According to PBEsol, the band of the symmetric Si-C stretch of CH3 bonded to Si (mixed with the motion of the slab's own bonds; one mode per cell) at the reacting site after the step O-H* + SiMe3(OEt) → O-SiMe2(OEt)* + CH4 on amorphous SiO2 with 4.1 OH per nm² (1.5 nm² cell) (remark: one small patch, and a learned potential made the glass; the product may have lower forms) has an average length of the bonds undergoing the stretching vibration of 1.851 angstrom.
At the HSE06 level, a single Si vacancy in the near-interface region of Si₂N₂O on (001)-oriented Si (0.9 Å on the Si side of interface 1, site with 2 N and 2 Si bonded neighbours) (remark: one site in one model; a nearby site is lower; a lower state of another sort isn't counted; includes a wider rearrangement of the stack; the carrier is trapped on other atoms nearby; its rebonding leaves an atom further out short of a bond; this method missed its lab check) shows an unrelaxed charge transition level (+1 → 0, initial-state geometry) with respect to the valence band top of Si of 0.63 eV, a relaxation energy after the vertical transition from charge +1 to 0 of 0.20 eV, an unrelaxed charge transition level (0 → +1, initial-state geometry) with respect to the valence band top of Si of 0.24 eV, a relaxation energy after the vertical transition from charge 0 to +1 of 0.18 eV and a ΔQ = (Σ m_i ΔR_i²)^½ between charge states +1 and 0 of 1.6 amu^½ Å.
At the rev-vdW-DF2 level, single Pb atom on freestanding 1H-phase NbS₂ monolayer with two S vacancies on opposite faces at nearest sites (at its final position after adsorption) (remark: the same calculation in r2SCAN+rVV10 missed its lab check) shows a perpendicular distance from the mid-plane of the sheet of 2.72 angstrom.
At the r2SCAN level, a Rh-for-vanadium substitution (Rh_{V}) in VN (vanadium mononitride) (space group #187) (remark: not checked against measurements) shows a Rh impurity formation energy, referenced to bulk Rh and bulk V of 4.71 eV.
According to RPBE ΔSCF on r²SCAN+rVV10 geometries, an F atom (in F4Mo; bonded to Mo, and to Al of the surface; one of 3 alike) of reacted MoF6 (split into F4Mo (on Al) and 2 × F (on Al)) on clean Al(111) surface (adsorbed at an areal density of 0.91/nm²) (remark: its lab check passed, but had no case like this; other products may be lower) has a F 1s core-level binding energy (CLBE, Fermi-level reference, aligned to one measured peak) of 685.03 eV.
At the r²SCAN-D4//ωB97X-D3(BJ) level, the oxidative addition PtCl₂(CO)(g) + Cl₂(g) → PtCl₄(CO)(g) (remark: the same calculation in ωB97M-V missed its lab check on activation energies; spin-contaminated) shows an enthalpy barrier at 298 K with respect to the free reactants on the singlet potential energy surface of 0.2 kJ mol⁻¹.
At the r2SCAN level, a Pd-for-Ti substitution (Pd_{Ti}) in tetragonal barium titanium oxide (space group #99) (remark: the perfect host is probably unstable at 0 K) shows a palladium Bader net charge at a total defect charge of 0 of 1.48 e, a palladium Bader net charge at a total defect charge of -1 of 1.28 e, a palladium Bader net charge at a total defect charge of -2 of 1.08 e and a palladium Bader net charge at a total defect charge of -3 of 0.72 e.
According to DD-PBE0 on r²SCAN geometries, an extra Mn atom in amorphous HfSiO4 (charge 0, mean over cells' lowest sites) (remark: not checked against measurements; a learned potential made the glass) has a solution energy with a gas-phase Mn atom as reference of -1.72 eV.
According to r²SCAN+rVV10, the etch step *MoOCl + *Cl → MoOCl2(g) (the Mo is an adatom, and takes Cl from the terrace) on Cl-covered Mo(110) (0.9 Cl atoms per nm² on the terrace) (1.12 nm² surface cell) (remark: not checked against measurements; the open-shell product is less sure) has a ΔE_rxn (to separated products) of 5.94 eV and a desorption energy of the gaseous product from its lowest adsorbed form found of 5.32 eV.
At the RPBE//rev-vdW-DF2 level, cyclo[C(CH₃)(SiH₃)CHCHCHCH]* → cyclo[C(CH₃)(SiH₂)CHCHCHCH]* + H* on the Si-terminated HfSi(210) surface (b < c < a setting) shows an activation energy from the adsorbed reactant of 0.48 eV and a transition-state level on the energy profile, with the gas-phase reactant as zero of -0.08 eV.
At the HSE06 + one-dimensional multiphonon theory level, the complex formed by a Mn-for-Ga substitution and a Ca-for-Ga substitution (Mn_{Ga}–Ca_{Ga}) in wurtzite gallium(III) nitride (spin state with total moment 2 μB for defect charge +1 and 3 μB for defect charge 0) (remark: such values missed their lab check badly, and real capture can be far faster) shows a direct NMP hole capture cross section, 300 K, charge state 0 of 1.7e-14 cm², a direct NMP hole capture cross section, 150 K, charge state 0 of 2.2e-14 cm², a direct NMP hole capture cross section, 450 K, charge state 0 of 1.4e-14 cm², a hole capture coefficient C_p at 300 K by direct multiphonon capture, initial charge state 0 of 1.7e-07 cm³/s and an activation energy of the hole capture cross section near 300 K for charge state 0 of -0.01 eV.
According to HSE06, Rh on Hf's site in HfZrO4 (space group Pc) (polar orthorhombic phase, Hf and Zr in alternate (001) planes, charge 0, spin 1/2, about C1 symmetry, nucleus: O with 1 Rh at 1.98 Å, 1 Zr at 2.21 Å and 1 Hf at 2.22 Å, 1.98 Å from the atom with the most spin) has a principal component of A(¹⁷O) with the smallest absolute value of 6.75 MHz, an oxygen-17 hyperfine interaction tensor eigenvalue with the middle absolute value of 10.2 MHz, an oxygen-17 hyperfine interaction tensor eigenvalue farthest from zero of -44.0 MHz and a core contribution to the ¹⁷O Fermi contact term of 13.1 MHz.
At the HSE06 level, Zn on In's site next to Zn on In's site in bixbyite In2O3 (space group Ia-3) (charge -1, spin 1/2, on the In site with 6 O at a mean 2.18 Å and the In site with 6 O at a mean 2.19 Å, about C1 symmetry, nucleus: In with 6 O at 2.14 to 2.21 Å, 3.97 Å from the atom with the most spin) (remark: this charge is never the stable one; the isotropic part lacks core polarization) shows a ¹¹⁵In isotropic hyperfine constant of -43.9 MHz and a ¹¹⁵In anisotropic HF coupling A_aniso (A∥ = A_iso + 2A_aniso) of 1.06 MHz.
At the r2SCAN level, an O atom (bonded to 3 Ga; 3.26 Å from the defect) at interstitial H (charge -1; as a hydroxyl; nearest metals Zn at 2.4 Å, Ga at 2.4 Å, Ga at 2.4 Å, Zn at 2.5 Å and Ga at 2.6 Å) in amorphous gallium zinc oxide with an atomic Ga:Zn ratio of 2:1 (remark: not checked against measurements; a learned potential made the glass; metals trap two of the electrons; includes a lasting rearrangement of the glass; without the cell's charged background, about 0.2 eV higher per unit of positive charge; with the core hole its sign may differ) shows an initial-state ΔBE(O 1s) vs. the O mean in the defect-free film of 0.50 eV and an initial-state O 1s core-level binding energy shift relative to the same atom in the defect-free structure of -0.20 eV.
According to r²SCAN-D4//ωB97X-D3(BJ), the encounter complex for gas-phase conversion of TiH₂I₂ and BH₃ into TiH₃I and BH₂I by ligand exchange (spin-zero state) (remark: not checked against measurements) has a H − H(separated reactants) at 298 K of -247.0 kJ mol⁻¹.
At the rev-vdW-DF2 on r²SCAN+rVV10 geometries level, one N2 molecule in GeSe glass (at one cell's bottleneck, in a ring of 8 Ge and 5 Se atoms, centred 2.01 Å from the nearest atom of the undisturbed glass, closest contact N to Se 2.78 Å) (remark: not checked against measurements; a learned potential made the glass; the barrier is only a lower bound for its path; a lower path may be missing; the top is approximate, as no saddle converged) shows a gas permeation barrier, taken as the maximum insertion energy along the easiest path through the glass with respect to the free gas of 1.38 eV and a diffusion barrier (highest point on the lowest-barrier path through the glass, relative to the lowest-energy site) of 1.59 eV.